## the reaction BHOC(CH3)(CHC(CH3)(O))* → BOC(CH3)(CHC(CH3)(O))* + H* on Ru(0001)
RPBE//rev-vdW-DF2 results
remark: not checked against measurements
reaction energy E_rxn, non-interacting separate adsorbates: 0.01 eV

## otherwise adsorbate-free Si(001)-(2×1) capped by one monolayer of Ge, reaction SiH3* → SiH2* + H* (decomposition of an adsorbed fragment; the group's H moves to a surface Ge atom that is three or more bonds from its site, and its Si atom bonds to a surface Ge atom that is two bonds from its site) at the two atoms of one dimer (Ge-SiH3 and Ge-H), 2.36 nm² supercell
RPBE//r²SCAN+rVV10 results
remark: not checked against measurements
reaction energy into the product at the optimal site identified: -0.03 eV

## the reaction Al(CH3CH(CH2)CH3)(CH3)* → Al(CH3CH(CH2)CH3)* + CH3* on Al-terminated γ-TiAl(110)
optB88-vdW//rev-vdW-DF2 results
remark: this method puts whole depositions too far uphill
reaction energy E_rxn, non-interacting separate adsorbates: -0.07 eV

## Cl atom transfer from adsorbed NbCl2 to the Si-terminated NbSi2(10-12) surface, leaving NbCl*
RPBE//rev-vdW-DF2 results
remark: this method puts whole depositions too far uphill; the surface itself rearranges
reaction energy E_rxn, non-interacting separate adsorbates: -0.66 eV

## reaction of adsorbed cyclo[CCHCH(O)CHCH] with adsorbed O to adsorbed cyclo[CCCH(O)CHCH] and OH on Mo(321)
RPBE//rev-vdW-DF2 results
remark: not checked against measurements
reaction energy E_rxn, non-interacting separate adsorbates: -0.31 eV

## CH3C(CH)O* -> CH3C(C)O* + H* on RhSi(011) with the MnP structure, Si-terminated, in the b < a < c setting
optB88-vdW//rev-vdW-DF2 results
remark: not checked against measurements
reaction energy E_rxn, non-interacting separate adsorbates: 0.81 eV

## splitting of CH3OH* into CH3* and OH* on the (111) face of rhodium with preadsorbed chlorine at 6.0 × 10¹⁴ cm⁻², supercell area of 1.01 nm²
r²SCAN+rVV10//rev-vdW-DF2 results
remark: not checked against measurements; the slab's lower magnetic state isn't used
reaction energy E_rxn, non-interacting separate adsorbates: 0.29 eV

## transfer of one hydrogen atom from adsorbed Mo(NH)(PF3)3 to the Mo/N-terminated β-Mo2N(001) surface to leave adsorbed MoN(PF3)3
r²SCAN+rVV10//rev-vdW-DF2 results
remark: this method puts whole depositions too far uphill; the program warned about an electronic state
reaction energy E_rxn, non-interacting separate adsorbates: 0.34 eV

## the reaction (EtCp)* → cyclo[C(CHCH3)CHCHCHCH]* + H* on Al-terminated RuAl(100)
optB88-vdW//rev-vdW-DF2 results
remark: not checked against measurements
reaction energy E_rxn, non-interacting separate adsorbates: -0.37 eV

## the reaction CH3C(C)CH* → CH3CC* + CH* on W(110)
r²SCAN+rVV10//rev-vdW-DF2 results
remark: not checked against measurements
reaction energy E_rxn, non-interacting separate adsorbates: -1.44 eV

## OH-terminated amorphous SiO2 (4.1 OH nm⁻²), reaction [C2H3O2]* + Mo(CO)6 → [C2H3O2]Mo(CO)5* + CO at a full inhibitor layer of acetic acid (bound by AcOH + OH* → C2H3O2* + H2O; 3.4 per nm²), surface cell area 1.45 nm²
optB88-vdW//r²SCAN+rVV10 results
remark: not checked against measurements; one patch of a glass that a learned potential made; the slab has a lower form
E(adsorbed products) − E(separated reactants): -0.02 eV
reaction energy between isolated reactants and isolated products: 0.24 eV

## the reaction Ti(NH2)Br3* → Ti(NH)Br3* + H* on N/Ti-terminated TiN(100)
optB88-vdW//rev-vdW-DF2 results
remark: this method puts whole depositions too far uphill
reaction energy E_rxn, non-interacting separate adsorbates: 0.71 eV

## dissociation of adsorbed SiFI into adsorbed SiI and an adsorbed F atom on Si-terminated PtSi(011) (axes b < a < c)
r²SCAN+rVV10//rev-vdW-DF2 results
remark: not checked against measurements
reaction energy E_rxn, non-interacting separate adsorbates: -0.60 eV

## splitting of SiI3CH3* into CH3* and SiI3* on the C54-TiSi2(111) surface with silicon as the outermost layer
r²SCAN+rVV10//rev-vdW-DF2 results
remark: not checked against measurements
reaction energy E_rxn, non-interacting separate adsorbates: -0.42 eV

## dissociation of adsorbed NO into adsorbed N and O on Co(0001)
RPBE//rev-vdW-DF2 results
remark: not checked against measurements
reaction energy E_rxn, non-interacting separate adsorbates: -1.24 eV

## clean NiAl(110), reaction Hf(NMe2)4 → Hf(NMe2)3* + NMe2* (Hf(NMe2)4 = tetrakis(dimethylamido)hafnium), surface cell area 0.92 nm²
r²SCAN+rVV10 results
remark: not checked against measurements
E(adsorbed products) − E(separated reactants): -1.85 eV

## H-terminated Si(111) with one H per top-layer Si atom, etch step (*Si)3SiF + F(g) → (*Si)2SiF2 + *Si• (F• breaking the Si-Si back bond), 1.15 nm² supercell
rev-vdW-DF2//r²SCAN+rVV10 results
remark: not checked against measurements
reaction energy referenced to the separated reactants: -3.65 eV

## the reaction NiCp(NO)* + H* → Ni(NO)* + CpH* on Si-terminated NiSi2(111)
rev-vdW-DF2 results
remark: this method puts whole depositions too far uphill
reaction energy E_rxn, non-interacting separate adsorbates: -0.34 eV

## ring-opening step cyclo[C(C)CCHCHCH]* -> CCHCHCHCC* on the Ir(211) surface
rev-vdW-DF2 results
remark: not checked against measurements
reaction energy E_rxn, non-interacting separate adsorbates: 0.02 eV

## reaction Ti(N(CH3)2)2* + H* → Ti(N(CH3)2)* + HN(CH3)2* on Si-terminated TiSi(210) (axes b < c < a)
RPBE//rev-vdW-DF2 results
remark: this method puts whole depositions too far uphill
reaction energy E_rxn, non-interacting separate adsorbates: 0.37 eV

## dissociation of SiIN(C(CH3)(NCH3))(CH3)* into Me-amd* and SiI* on Ru/Si-terminated RuSi(110) (CsCl structure), Me-amd: N,N'-dimethylacetamidinate
rev-vdW-DF2 results
remark: not checked against measurements
reaction energy E_rxn, non-interacting separate adsorbates: 0.28 eV

## reaction CuO(iPr-amd)* → Cu(iPr-amd)* + O* on Cu(111), iPr-amd: N,N'-diisopropylacetamidinate
optB88-vdW//rev-vdW-DF2 results
remark: this method puts whole depositions too far uphill
reaction energy E_rxn, non-interacting separate adsorbates: 0.49 eV

## hydrogenated a-SiCN containing 39 atom % H (Si36N22C28H54 supercell), reaction Si-H + HCl → Si-Cl + H2 of one molecule with one Si-H bond, at one 1.5 Å bond picked for a low product, with the attacked Si bonded to 1 H, 1 N and 2 C, and the leaving H to 1 Si
r²SCAN+rVV10 results
remark: this method missed its lab check on reaction energies; the glass is a bond-switching model
overall reaction energy from the separated molecule and glass to the reacted glass and gaseous by-product (negative if exothermic): -1.23 eV

## amorphous Hf2Si2O5N2, reaction Hf-N + HF → Hf-F + H-N of one molecule with one Hf-N bond, at one 2.09 Å bond picked for a low transition state, with the attacked Hf bonded to 3 O and 3 N, and the leaving N to 1 Si and 2 Hf at angles of 111° and 122° to the bond
r²SCAN+rVV10 results
remark: this method missed its lab check on reaction energies; a learned potential made the glass; other bonds change too; the search is unsure in glasses with a metal; the molecule falls apart with no barrier; the attacked bond doesn't fully break
ΔEr with respect to the isolated gas molecule and the empty glass host (exothermic if < 0): -1.85 eV

## hydroxylated monoclinic-phase ZrO2 (001), bridging OH site density 7.5 per nm², reaction O-H* + O-Hf(NMe2)3* → (O)2Hf(NMe2)2* + HNMe2 (later ligand exchange; following O-H* + Hf(NMe2)4 → O-Hf(NMe2)3* + HNMe2; the grafted Hf is bonded to two O and one OH of the surface), 1.07 nm² supercell
r²SCAN+rVV10 results
remark: not checked against measurements
energy change of reaction to the separated products at the most favorable site identified: 0.58 eV

## reaction EtCpH* → (EtCp)* + H* on Ni-terminated δ-Ni2Si(100) (axes b < a < c), EtCpH: 1-ethylcyclopentadiene
rev-vdW-DF2 results
remark: not checked against measurements
reaction energy E_rxn, non-interacting separate adsorbates: 0.24 eV

## elementary step O2* → 2 O* on the Si termination of tetragonal MoSi2(112) at a precoverage of 7.3 O nm⁻², supercell area of 1.24 nm²
RPBE//rev-vdW-DF2 results
remark: not checked against measurements; the surface itself rearranges; the layer rearranges into a lower form than its reference; an adsorbed state may be short-lived; it may split as it lands; the layer has a lower arrangement that the search missed; may include a further rebuilding of the surface
reaction energy E_rxn, non-interacting separate adsorbates: -5.59 eV

## H atom transfer from adsorbed CH3N to the Si-terminated CoSi2(111) surface, leaving CH2N*
rev-vdW-DF2 results
remark: not checked against measurements
reaction energy E_rxn, non-interacting separate adsorbates: -0.15 eV

## NH2/NH3-terminated AlN(0001), with NH2 on 3/4 and NH3 on 1/4 of the topmost Al atoms, reaction BuPO3H2 → PC4H10O3* + H* (BuPO3H2 = butylphosphonic acid), surface cell area 1.00 nm²
optB88-vdW//r²SCAN+rVV10 results
remark: not checked against measurements; the polar slab has an unscreened field
E(adsorbed products) − E(separated reactants): -1.62 eV

## reaction Sc(Me-amd)(Cp)* → Sc(Cp)* + Me-amd* on Al/Sc-terminated Al3Sc(111), Me-amd: N,N'-dimethylacetamidinate
optB88-vdW//rev-vdW-DF2 results
remark: this method puts whole depositions too far uphill
reaction energy E_rxn, non-interacting separate adsorbates: 0.62 eV

## amorphous Si3N4 slab bearing 4.3 NH2 and 4.3 NH per square nanometer of surface, etch step (*N)2SiF2 + H2O(g) → (*N)SiF2(OH) + *NH (H2O breaking the Si-N back bond; once the site has reacted with 1 HF), Si center, neighbors before reaction F (1.59 Å), F (1.61 Å), N (1.73 Å) and N (1.75 Å), scission of the 1.73 Å bond, 1.16 nm² cell
HSE06-D3(BJ)//r²SCAN+rVV10 results
remark: not checked against measurements; its edge-sharing tetrahedra may be unusually reactive; one patch of a glass that a learned potential made; one site of one small amorphous model; the surface is metastable, as it has a lower form
ΔE_rxn from isolated reactants to product: 0.71 eV